Simulation summary

When amorphous SiBCN with 8% H and one added Ga atom (charge +1, mean over cells) is calculated with HSE06 on r2SCAN geometries (remark: not checked against measurements; the glass is a bond-switching model; the guest binds to a flaw of the glass in some cells), the barrier for 10 Å migration out of its deepest site is 1.87 eV. We ran r2SCAN+rVV10 on r2SCAN geometries on Zr interstitial in hydrogenated amorphous silicon nitride (a-SiN:H, 20 at.% H) (charge 0, mean over cells) (remark: not checked against measurements; the glass is a bond-switching model; a lower path may be missing; a saddle is unconfirmed; the guest binds to a flaw of the glass in some cells) and found that its barrier for 10 Å migration out of its deepest site is 5.19 eV. We ran r2SCAN on an extra Y atom in amorphous silicon oxycarbide with 9% C and no H (charge +1, mean over cells) (remark: not checked against measurements; the glass is a bond-switching model; charge or spin leaves the guest in some cells; an electronic state is unsure; a lower path may be missing) and found that its barrier for 10 Å migration out of its deepest site is 3.49 eV. We ran PBEsol on r2SCAN geometries on an excess Na atom in non-crystalline HfAl2O5 (charge +1, mean over cells) (remark: not checked against measurements; a learned potential made the glass; a lower path may be missing) and found that its barrier for 10 Å migration out of its deepest site is 2.19 eV. When an excess Ir atom dissolved in OSG (SiCOH) with 1 methyl : 3 Si (charge 0, mean over cells) is calculated with PBEsol on r2SCAN geometries (remark: not checked against measurements; the glass is a bond-switching model; a lower path may be missing), the barrier for 10 Å migration out of its deepest site is 2.25 eV. We ran r2SCAN on one Sn interstitial in phosphorus-doped silica glass with one P per eight Si (charge 0, mean over cells) (remark: not checked against measurements; the glass is a bond-switching model; a lower path may be missing; charge or spin leaves the guest in some cells) and found that its barrier for 10 Å migration out of its deepest site is 3.26 eV. When an excess W atom in non-crystalline TiO2 (charge +6, mean over cells) is calculated with PBEsol on r2SCAN geometries (remark: not checked against measurements; a learned potential made the glass; a saddle is unconfirmed; a lower path may be missing), the barrier for 10 Å migration out of its deepest site is 4.42 eV. We ran DD-PBE0 on r2SCAN geometries on an excess Ru atom in non-crystalline Sc2O3 (charge +2, mean over cells) (remark: not checked against measurements; a learned potential made the glass; an electronic state is unsure; a lower path may be missing; the glass settles at the lowest site, which raises the barrier) and found that its barrier for 10 Å migration out of its deepest site is 3.12 eV. We ran DD-PBE0 on r2SCAN geometries on an excess Co atom in non-crystalline ZrSiO4 (charge +2, mean over cells) (remark: not checked against measurements; a learned potential made the glass) and found that its barrier for 10 Å migration out of its deepest site is 1.85 eV. When an extra Mo atom in amorphous Na2Si2O5 (charge 0, mean over cells) is calculated with DD-PBE0 on r2SCAN geometries (remark: not checked against measurements; a learned potential made the glass; a lower path may be missing; a saddle is unconfirmed; an electronic state is unsure), the barrier for 10 Å migration out of its deepest site is 4.12 eV. When an excess W atom in non-crystalline LaAlO3 (charge +4, mean over cells) is calculated with PBEsol on r2SCAN geometries (remark: not checked against measurements; a learned potential made the glass; a lower path may be missing), the barrier for 10 Å migration out of its deepest site is 3.17 eV. When an interstitial Rh atom in borosilicate glass with a B:Si ratio of 4:15 (charge 0, mean over cells) is calculated with r2SCAN+rVV10 on r2SCAN geometries (remark: not checked against measurements; the glass is a bond-switching model), the barrier for 10 Å migration out of its deepest site is 1.08 eV. When an excess Ni atom in non-crystalline Ga2O3 (charge +2, mean over cells) is calculated with r2SCAN+rVV10 on r2SCAN geometries (remark: not checked against measurements; a learned potential made the glass), the barrier for 10 Å migration out of its deepest site is 2.61 eV. We ran HSE06 on r2SCAN geometries on an excess Ru atom in non-crystalline ZrSiO4 (charge 0, mean over cells) (remark: not checked against measurements; a learned potential made the glass; an electronic state is unsure) and found that its barrier for 10 Å migration out of its deepest site is 1.97 eV.